Calculated properties

According to optB88-vdW//rev-vdW-DF2, MoH2Cp2 adsorbed on Mo(110) precovered with 6.8 O per nm² (1.75 nm² cell) (remark: the same calculation in rev-vdW-DF2 missed its lab check on clean surfaces; an adsorbate's ring lies on the surface, and has nearly left its metal) has an adsorption energy, with more negative values meaning stronger binding of -3.74 eV.
According to optB88-vdW//rev-vdW-DF2, adsorbed Si₂H₆ on tetragonal MoSi₂(112) (Si termination, 5.6 I/nm² preadsorbed) (periodic surface cell of 1.24 square nanometres) (remark: the same calculation in rev-vdW-DF2 missed its lab check on clean surfaces; the surface itself rearranges; the search may have missed a lower arrangement of the layer) has an adsorption energy, with more negative values meaning stronger binding of -0.46 eV and an adsorption energy relative to that on the clean surface (positive = destabilized) of 0.00 eV.
At the rev-vdW-DF2 level, MeOH adsorbed on Pt(111), with a quarter layer of O in fcc hollows (2×2) (coverage 0.94 per nm², intact) (remark: not checked against measurements) shows an E_ad (negative values indicate attraction to the surface) of -0.63 eV.
At the r2SCAN+rVV10//rev-vdW-DF2 level, Al(dmap)I2 adsorbed on Al-terminated Ni2Al3(10-11) (dmap: 1-dimethylamino-2-propoxide) (remark: the same calculation in rev-vdW-DF2 missed its lab check; some starts fell apart, so it may be short-lived) shows an adsorption energy, with more negative values meaning stronger binding of -2.10 eV and a formation energy from Al(s), CH₄(g), H₂O(g), NH₃(g), HI(g) and H₂(g) of -0.98 eV.
According to rev-vdW-DF2, MoO₂Cl₂/Si-terminated Mo₃Si(110) with an Mo precoverage of 17.7 nm⁻² (periodic surface cell of 1.35 square nanometres) (remark: this method missed its lab check on clean surfaces; an adsorbed state may be short-lived; it may split as it lands) has an adsorption energy, with more negative values meaning stronger binding of -7.37 eV.
According to HSE06-D3//r2SCAN+rVV10, adsorption structure of H₂Se on bare, non-hydroxylated m-ZrO₂(1̄11) (adsorbed without dissociation, 0.75/nm²) (remark: not checked against measurements; at best metastable, as a reacted form is lower in r2SCAN+rVV10) has an E_ad (negative values indicate attraction to the surface) of -0.75 eV.
According to r2SCAN+rVV10, ZrCl₄ adsorbed on a bare RuO₂(110) slab (adsorbed without dissociation, 0.85/nm²) (remark: this method missed its lab check; partly dissociated, with a bond stretched by over 18%; the slab's magnetism is unchecked; the slab's magnetism is probably much exaggerated) has an E_ad (negative values indicate attraction to the surface) of -3.40 eV.
At the RPBE-D3//r2SCAN+rVV10 level, Si₂Cl₆ adsorbed on a bare GaAs(110) slab (adsorbed without dissociation, 0.74/nm²) (remark: the same calculation in r2SCAN+rVV10 missed its lab check; at best metastable, as a reacted form is lower in r2SCAN+rVV10) shows an E_ad (negative values indicate attraction to the surface) of -0.52 eV.